First-principles data

crystal  space group  case  theory  remark  calculated lowest direct bandgap [eV]
trigonal Sn₂GeSeTe₂  P-3m1  biaxially strained by +0.8% in the (0001) plane  PBE  doubtful: the gap is so narrow that the bands may be crossed or inverted  0.071